First-principles data

compound, system, functional, result
NiCp adsorbed on Al/Ni-terminated NiAl(110) precovered with 1.8 Ni(Cp) per nm², 1.64 nm² cell, rev-vdW-DF2, minimum Ni(ads)-Ni(surf) bond distance 2.40 angstrom; shortest Ni–Al bond length between adsorbate and surface 2.45 angstrom; d_max(Ni-C) within the adsorbate 2.13 angstrom; carbon–carbon bond length in the adsorbate 1.43 angstrom
Ni(CH3C(O)CHC(CH2)O) adsorbed on Ni(111), -, rev-vdW-DF2, minimum Ni(ads)-Ni(surf) bond distance 2.26 angstrom; shortest C–Ni bond length between adsorbate and surface 1.99 angstrom; shortest O–Ni bond length between adsorbate and surface 2.03 angstrom; maximum C–C bond distance in the adsorbate 1.50 angstrom; d_max(Ni-O) within the adsorbate 1.96 angstrom; d_max(C-O) within the adsorbate 1.33 angstrom